Computed values

PBEsol run on TiMnPdCd (space group Pmmm), -0.75% biaxial strain in the (010) plane (remark: doubtful) finished: longest distance from Ti to its first shell of neighbours = 2.921 Å, strain normal to the (010) plane = 0.768 %
r²SCAN run on monoclinic Au₆PdTi (space group C2/m, #12), uniaxial [100] strain of -2% finished: longest distance from Ti to its first shell of neighbours = 2.923 Å, mean transverse strain = 0.899 %